Simulation summary

According to r2SCAN+rVV10, 2H-NbSe2 has an E_f of -1.0 eV per atom. At the BLYP level, RhRu2YB2 (No. 65) shows an E_f of -0.5 eV per atom. According to HSE06 hybrid DFT, Lu3MgC (No. 221) (remark: doubtful: it includes the strain energy of another functional's geometry) has an E_f of -0.3 eV per atom. According to vdW-DF3-opt1, MgNb2B6 (P6/mmm) (remark: doubtful: it includes the strain energy of another functional's geometry) has an E_f of -0.6 eV per atom. At the DFT-LDA level, Ta2NaKO6 (No. 225) shows an E_f of -3.1 eV per atom. At the LAK level, CdCu2GeSe2S2 (No. 1) (remark: doubtful: it includes the strain energy of another functional's geometry) shows an E_f of -0.5 eV per atom. According to DFT-LDA, NbHfTi2C4 (No. 99) has an E_f of -0.9 eV per atom. At the MACE-MPA-0 (machine-learned potential) level, AgPdHf4 (No. 65) shows an E_f of -0.3 eV per atom.